Meep, on r2SCAN with the gap of HSE06 gives BaAlSi$_5$O$_2$N$_7$ in P1, triclinic a wire-grid PER at 193 nm of 10.8 dB and a wire-grid transmittance T at λ = 193 nm of 49 %. r2SCAN meta-GGA predicts that MgCdSeS in Pca21 has a bulk modulus K of 55 GPa. r2SCAN meta-GGA predicts that Ti$_4$Ir$_3$ in I4/mmm, tetragonal has a ΔH$_f$ of -0.83 eV/atom. HSE06 hybrid DFT gives InIr$_2$O$_6$ in P2$_1$/m, monoclinic a theoretical direct band gap of 0.63 eV.